DFT results

When H$_{2}$O$_{2}$-mediated oxidation of the SiGe model compound Ge(GeH$_{3}$)$_{2}$(SiH$_{3}$)–H at the Ge–H bond in water (one-step oxidation, [etchant] = 1 M, 3 extra explicit H2O) is calculated with ωB97M-V/C-PCM//B3LYP-D4 (remark: this method missed its lab check), the Gibbs free energy of the reactant complex relative to the separated reactants at 25 °C is 45.5 kJ mol⁻¹ and the Gibbs free energy of the product complex relative to the separated reactants at 25 °C is -321.1 kJ mol⁻¹.
When the aqueous oxidation of the Si-Si bond of Si(OH)-Si at a corner of a ten-atom cage cut from silicon and capped with H, as on a (111) face (a cluster model of silicon) by H2O2 (3 further explicit waters, etchant at 1 mol/L, multistep oxidation) is calculated with ωB97M-V/C-PCM//B3LYP-D4 (remark: this method missed its lab check), the Gibbs free energy of the reactant complex relative to the separated reactants at 25 °C is 21.0 kJ mol⁻¹, the relative free energy ΔG of the adduct IM1 at 25 °C (separated reactants taken as zero) is 86.4 kJ mol⁻¹, the free energy of the hydrogen-transfer transition state TS2 with respect to the isolated reactants at 25 °C is 100.2 kJ mol⁻¹, the G(INT2, adduct) − G(separated reactants) at 25 °C is 72.3 kJ mol⁻¹, the Gibbs energy of the third transition state relative to the separated reactants (Si-O forms, Si-Si breaks, O-O breaks and 2 H transfers, 25 °C) is 91.8 kJ/mol and the Gibbs free energy of the product complex relative to the separated reactants at 25 °C is -486.3 kJ mol⁻¹.
We ran r²SCAN-D4/SMD//B3LYP-D4 on the bond-cleaving attack of water, assisted by ethylenediamine (en), on the Si–N bond of the Si3N4 cluster model Si(OH)$_{3}$-NHSiH$_{3}$ in the aqueous phase (explicit solvation by 3 further H2O, 1 mol dm⁻³ etchant, by an associative mechanism) (remark: this method missed its lab check) and found that its Gibbs free energy of the reactant complex relative to the separated reactants at 25 °C is -7.8 kJ mol⁻¹, its relative Gibbs energy of TS1 (Si-O bond forming and H transfer, 25 °C, separated reactants taken as zero) is 41.3 kJ mol⁻¹, its relative free energy ΔG of the adduct IM1 at 25 °C (separated reactants taken as zero) is 30.4 kJ mol⁻¹, its free energy of the hydrogen-transfer transition state TS2 with respect to the isolated reactants at 25 °C is 51.2 kJ mol⁻¹, its G(INT2, adduct) − G(separated reactants) at 25 °C is 18.1 kJ mol⁻¹ and its free energy of the third transition state (Si-N bond breaking) with respect to the isolated reactants at 25 °C is 19.9 kJ mol⁻¹.
We ran ωB97M-V/C-PCM//B3LYP-D4 on the aqueous cleavage of the B-N bond of B(OH)2-NHBH2 (a cluster model of boron nitride) by water (helped by H3PO4) (explicit solvation by 3 further H2O, 1 mol dm⁻³ etchant, by an associative mechanism) (remark: this method missed its lab check) and found that its Gibbs free energy of the reactant complex relative to the separated reactants at 25 °C is 23.3 kJ mol⁻¹, its relative Gibbs energy of TS1 (B-O formation, 25 °C, separated reactants taken as zero) is 74.6 kJ mol⁻¹, its relative free energy ΔG of the adduct IM1 at 25 °C (separated reactants taken as zero) is 82.3 kJ mol⁻¹, its TS2 free energy vs. free reactants (2 H transfers, 25 °C) is 88.2 kJ mol⁻¹, its G(INT2, adduct) − G(separated reactants) at 25 °C is 62.0 kJ mol⁻¹ and its Gibbs free energy of the product complex relative to the separated reactants at 25 °C is -9.1 kJ mol⁻¹.
When Si–H bond cleavage by H2O in the Si(GeH$_{3}$)(SiH$_{3}$)(OH)–H cluster model of SiGe in aqueous solution (microsolvated by 3 additional waters, in pure water, direct adduct-free channel) is calculated with ωB97M-V/C-PCM//B3LYP-D4 (remark: this method missed its lab check), the Gibbs free energy of the reactant complex relative to the separated reactants at 25 °C is 18.3 kJ mol⁻¹, the ΔG$_{TS}$ relative to the free reactants at 25 °C (Si–O formed, Si–H broken, 3 H transferred) is 119.4 kJ mol⁻¹ and the Gibbs free energy of the product complex relative to the separated reactants at 25 °C is -64.0 kJ mol⁻¹.
When the reaction of H$_{3}$PO$_{4}$ with SiH$_{2}$(GeH$_{3}$)–GeH$_{3}$ (model compound for SiGe) that cleaves the Si–Ge linkage in aqueous solution (direct reaction in 1 M etchant without forming an adduct, 3 extra explicit solvent waters) is calculated with ωB97M-V/C-PCM//B3LYP-D4 (remark: this method missed its lab check), the Gibbs free energy of the reactant complex relative to the separated reactants at 25 °C is 38.9 kJ mol⁻¹, the ΔG(TS1) vs. separated reactants (Si-O forms, Si-Ge breaks, 25 °C) is 119.5 kJ mol⁻¹, the ΔG of the intermediate vs. separated reactants (bond broken, new group bound to the center, 25 °C) is 111.9 kJ mol⁻¹ and the Gibbs free energy of the product complex relative to the separated reactants at 25 °C is -24.7 kJ mol⁻¹.
We ran LC-ωPBE-D3(BJ)/SMD//B3LYP-D4 on water-induced Si–Si bond scission in the SiH$_{2}$F-SiH$_{3}$ cluster model of silicon in aqueous solution (associative mechanism, in pure water, 3 extra water molecules treated explicitly) (remark: this method missed its lab check) and found that its Gibbs free energy of the reactant complex relative to the separated reactants at 25 °C is 16.7 kJ mol⁻¹, its relative free energy ΔG of the adduct IM1 at 25 °C (separated reactants taken as zero) is 64.1 kJ mol⁻¹, its Gibbs energy of the 2nd intermediate with respect to the infinitely separated reactants at 25 °C (bond ruptured, new group attached to the centre) is 93.6 kJ mol⁻¹, its ΔG‡ of TS3 (step with 3 H transfers) with respect to the separated reactants at 25 °C is 93.8 kJ mol⁻¹ and its Gibbs free energy of the product complex relative to the separated reactants at 25 °C is -83.0 kJ mol⁻¹.
When the aqueous cleavage of the Sn-O bond of Sn(OH)3-OZn(OH)(H2O)2 (a cluster model of an oxide of In, Ga, Zn or Sn, such as IGZO or ITO) by acid hydrolysis with H3O⁺ (3 further explicit waters, etchant at 1 mol/L, hydrolysis) is calculated with PBE0-D3(BJ)/SMD//B3LYP-D4 (remark: this method missed its lab check; includes the metal's uptake of water; the metal may hold too few waters; forms with a further bridge, which can be much lower, were left out), the Gibbs free energy of the reactant complex relative to the separated reactants at 25 °C is -108.5 kJ mol⁻¹, the ΔG‡ (Sn–O cleavage, 25 °C, vs. separated reactants) is -42.5 kJ mol⁻¹ and the Gibbs free energy of the product complex relative to the separated reactants at 25 °C is -87.9 kJ mol⁻¹.